Calculated properties

formula; space group; system; theory; remark; result
C1 Si7; I-42m; -; GFN1-xTB (tight binding); doubtful; hole eff. mass (directional harmonic avg.) 0.501 m_0
cubic cesium tin bromide; -; +1% biaxial strain in the (110) plane; GLLB-SC; -; hole eff. mass (directional harmonic avg.) 0.091 m_0
ordered Na0.75Li0.25S; P-3m1; +1.2% biaxial strain in the (0001) plane; DFT-LDA; doubtful; hole eff. mass (directional harmonic avg.) 1.143 m_0
petedunnite (CaZnSi2O6); C2/c; +2.25% shear strain between [100] and [010]; r²SCAN; -; "hole eff. mass (directional harmonic avg.) 2.543 m_0; energy difference ΔE with respect to the unstrained lattice 1.000 meV per atom; shearing stress (τ) 1.280 GPa"
Mg1 Pb1 S1 Se1; R3m; -; GGA-PBE; -; "hole eff. mass (directional harmonic avg.) 0.298 m_0; G_VRH 29.85 GPa; Young's modulus (Voigt–Reuss–Hill average) 76.16 GPa; elastic stiffness constant C11 90.86 GPa; elastic stiffness constant C12 37.14 GPa"
O6 Pb1 Sr1 Zr2; Pmm2; -1.6% biaxial strain in the (010) plane; GGA-PBE; doubtful; hole eff. mass (directional harmonic avg.) 1.823 m_0
B2 N3 Sb1; P-3m1; -; DFT-LDA; -; hole eff. mass (directional harmonic avg.) 0.581 m_0
W2Se3Te; P-3m1; -; rev-vdW-DF2; -; "hole eff. mass (directional harmonic avg.) 1.057 m_0; total energy with respect to the P3m1 configuration with 6% unlike-atom pairs 1.252 meV per atom"
AlB3N4; P-4m2; -; DFT-LDA; doubtful; hole eff. mass (directional harmonic avg.) 0.887 m_0
AlNbO4 (aluminum niobate); Imm2; +1% biaxial strain in the (001) plane; GGA-PBEsol; doubtful; hole eff. mass (directional harmonic avg.) 1.579 m_0
cubic SrSnO3; Pm-3m; at 8 GPa; GGA-PBEsol; doubtful; hole eff. mass (directional harmonic avg.) 0.957 m_0
ordered In0.5Ga0.5N; Cm; -3% uniaxial strain along [001]; r2SCAN+D3(BJ); -; hole eff. mass (directional harmonic avg.) 0.263 m_0